compound & case & functional & remark & initial-state O 1s core-level binding energy shift relative to the O average in the defect-free film [eV] & initial-state O 1s core-level binding energy shift relative to the same atom in the defect-free structure [eV] \\
\hline
amorphous InGaZnO4 & O atom (bonded to 1 In, 1 Ga and 1 Zn; 3.06 Å from the defect) at interstitial H (charge +1; as a hydroxyl; nearest metals Zn at 2.3 Å, Zn at 2.3 Å, Zn at 2.6 Å, Zn at 2.6 Å and In at 2.8 Å) & r²SCAN & not checked against measurements; a learned potential made the glass; without the cell's charged background, about 0.2 eV higher per unit of positive charge; with the core hole its sign may differ & 0.17 & -0.12 \\